compound; space group; functional; magnetic moment per atom [μB/atom]
YbWN3; C2/c; r²SCAN; 0.0